Within DFT (PBE), the rocksalt ScC(311) surface is found to have a vacuum work function of 2.75 eV.
Within r2SCAN meta-GGA, the (101) surface of DyNiSi (Pnma) (no spin) is found to have a vacuum work function of 2.84 eV.